compound, space group, system, method, remark, substitution energy [eV]
BaCu2Sb2Se6, P-1, "Br substituting for Se (next to 1 Cu and 2 Sb), 1 in 18", DFT-HSE06, doubtful: it includes the strain energy of another functional's geometry, 0.18